SevenNet-l3i5+D3(BJ) (machine-learned potential) gives a free-standing 2D crystal of GaGeTe (R$\bar{3}$m, No. 166) (1 ML) a cleaving energy of 0.33 J m⁻². DFT (PBEsol) predicts that Ag2In5 (C2/m) has a lowest zone-center optical phonon frequency (negative if imaginary) of 29.55 cm-1. r2SCAN+D3(BJ) predicts that a sheet of Sn3Se4S2 (P-1) (2 layers) (remark: doubtful) has a direction-averaged hole mass m$_{h}$ (harmonic mean) of 0.419 m_e. DFT-LDA predicts that the NbTa$_{3}$TiC$_{5}$ (010) surface (Imm2, No. 44) (8.9 Å thick) has a theoretical E$_{gap}$ of 0.00 eV. r2SCAN meta-GGA predicts that the ZrSi2-type HfGe$_{2}$ (001) surface (9.4 Å thick) has a mean nearest-neighbor separation of 2.631 Å, a vertical distance between the film's topmost and bottommost nuclei of 7.770 Å and a separation of the closest pair of atoms of 2.502 Å. PBE+D3(BJ) predicts that the beta-Si$_{3}$N$_{4}$ (0001) surface (4.4 Å thick) has an E$_{vac}$ − E$_{VBM}$ of 5.96 eV. PET-OMAD-S+D3(BJ) (machine-learned potential) gives a neutral vacant Te site (next to 3 Bi and 3 Sb) in BiSbSeTe$_{2}$ (P1, No. 1) (30-atom supercell, referenced to the pure elements) a defect formation enthalpy ΔH$_{f}$ of 1.58 eV. DFT (PBE) predicts that the In$_{2}$TlP$_{3}$ (11$\bar{2}$0) surface (P3m1, No. 156) (8.4 Å thick) has an E$_{vac}$ − E$_{VBM}$ of 5.07 eV.